Computed values

r2SCAN predicts that ordered Hf$_{0.5}$Zr$_{0.5}$OSe (space group R3) has a theoretical E$_{P}$ at the smallest direct gap of 0.02 eV.
r2SCAN predicts that ordered Mg$_{0.5}$Cd$_{0.5}$SnP$_{2}$ (space group Pc) has a theoretical E$_{P}$ at the smallest direct gap of 3.40 eV and a theoretical optical absorption edge minus bandgap of 0.11 eV.
r2SCAN+rVV10 gives Be(BF4)F (space group Cc) (gap: HSE06, wavelength: 150, thickness: 500) a theoretical E$_{P}$ at the smallest direct gap of 0.11 eV.
r2SCAN predicts that Hg$_{2}$Mo$_{2}$O$_{7}$ (space group P-1) has a theoretical E$_{P}$ at the smallest direct gap of 0.00 eV.
r2SCAN+rVV10 gives sulvanite-type copper tantalum sulfide (space group P-43m) a theoretical E$_{P}$ at the smallest direct gap of 0.03 eV.
r2SCAN predicts that arsenic dioxide (space group C2/c) has a theoretical E$_{P}$ at the smallest direct gap of 0.12 eV.
r2SCAN+rVV10 gives CsBr$_{4}$Cl (space group Cmcm) a theoretical E$_{P}$ at the smallest direct gap of 0.00 eV.
r2SCAN+rVV10 predicts that SrGaSiH (space group P3m1) has a theoretical E$_{P}$ at the smallest direct gap of 1.48 eV and a theoretical optical absorption edge minus bandgap of 0.79 eV.
r2SCAN+rVV10 predicts that Hg$_{2}$SnSe$_{4}$ (space group I-4) has a theoretical E$_{P}$ at the smallest direct gap of 5.20 eV.
r2SCAN gives ordered GeTe$_{0.5}$S$_{0.5}$ (space group Cm) a theoretical E$_{P}$ at the smallest direct gap of 1.80 eV.
r2SCAN predicts that NaSr$_{4}$B$_{3}$N$_{6}$ (space group Im-3m) (gap: HSE06, wavelength: 589, thickness: 500) has a theoretical E$_{P}$ at the smallest direct gap of 0.00 eV.
r2SCAN+rVV10 predicts that InGeSe$_{3}$ (space group R-3) has a theoretical E$_{P}$ at the smallest direct gap of 0.00 eV and a theoretical optical absorption edge minus bandgap of 0.64 eV.
r2SCAN+rVV10 predicts that Cd$_{2}$Br$_{5}$(CN) (space group Cm) has a theoretical E$_{P}$ at the smallest direct gap of 0.00 eV.
r2SCAN+rVV10 gives stannous oxide (space group Cmcm) (gap: HSE06, wavelength: 589, thickness: 500) a theoretical E$_{P}$ at the smallest direct gap of 0.11 eV.
r2SCAN+rVV10 predicts that LiBaAs (space group P6$_{3}$/mmc) has a theoretical E$_{P}$ at the smallest direct gap of 3.23 eV.
r2SCAN+rVV10 gives RbZnP (space group P63/mmc) a theoretical E$_{P}$ at the smallest direct gap of 3.20 eV.